Computed values

According to r2SCAN+rVV10, monoclinic C8H19AlCl2N2 [P2_1] has a bulk/shear modulus ratio of 1.85, a longitudinal wave speed c_L of 3.43 km/s, a shear-wave speed c_s of 1.92 km/s, an average speed of sound of 2.14 km/s, a T_D of 303 K and a theoretical minimum κ_L of 0.91 W m⁻¹ K⁻¹.
At the r²SCAN level, SrMg6Ge2 [P4/mmm] (remark: metallic, and in good metals electrons carry most of the heat) shows a bulk/shear modulus ratio of 1.38, a longitudinal wave speed c_L of 5.42 km/s, a shear-wave speed c_s of 3.29 km/s, an average speed of sound of 3.63 km/s, a T_D of 380 K and a theoretical minimum κ_L of 0.82 W m⁻¹ K⁻¹.
According to r²SCAN, monoclinic Ag2SiSe3 [P2_1/c] has a bulk/shear modulus ratio of 2.61, a longitudinal wave speed c_L of 3.16 km/s, a shear-wave speed c_s of 1.59 km/s, an average speed of sound of 1.78 km/s, a T_D of 183 K and a theoretical minimum κ_L of 0.42 W m⁻¹ K⁻¹.
According to r2SCAN+rVV10, tetragonal Nb5S2 (niobium sulfide) [I4/mmm] (remark: metallic, and in good metals electrons carry most of the heat) has a bulk/shear modulus ratio of 3.18, a longitudinal wave speed c_L of 4.63 km/s, a shear-wave speed c_s of 2.18 km/s, an average speed of sound of 2.45 km/s, a T_D of 283 K and a theoretical minimum κ_L of 0.75 W m⁻¹ K⁻¹.